Calculated properties

According to r2SCAN, BaNb8O14 in Pbam has a bulk elastic modulus of 192 GPa.